## trigonal RbMgIrCl6 (space group No. 149)
HSEsol+SOC results
computed energy gap: 3.62 eV

## Zr2AlSi2, (100) surface slab, approximately 8 Å thick, indexed in the ordered unit cell, with Ga on the outermost Al sites
HSE06 hybrid DFT results
computed energy gap: 0.00 eV

## orthorhombic ErCoSi2 (space group No. 63)
mBEEF results
computed energy gap: 0.00 eV

## orthorhombic Ti3TaCo4Si4 (space group No. 25)
DFT-LDA results
computed energy gap: 0.00 eV

## monoclinic W4SnS10 (space group No. 8), 2D slab, 1-layer
r²SCAN+rVV10 results
computed energy gap: 0.17 eV

## La3IrPt2 (space group C2/m), (100) surface, 20.6 Å film
r2SCAN meta-GGA results
computed energy gap: 0.00 eV

## rhombohedral Zr4C3P (space group No. 166)
OFR2 results
computed energy gap: 0.00 eV

## tetragonal RuPt5 (space group No. 123)
HSE06 hybrid DFT results
computed energy gap: 0.00 eV

## tetragonal TiCu8 (space group No. 139), (100) slab, film thickness 7.7 Å
HSEsol results
computed energy gap: 0.00 eV

## monoclinic Pb4S3Se (space group No. 11), (010) slab, film thickness 10.5 Å
N12 results
computed energy gap: 0.94 eV

## TaNb3As2P2 (space group Cm), (010) surface, 8.4 Å film
HSE06 hybrid DFT results
computed energy gap: 0.00 eV

## tetragonal Ga4PAs2Bi (space group No. 115)
HSE06 hybrid DFT results
computed energy gap: 0.39 eV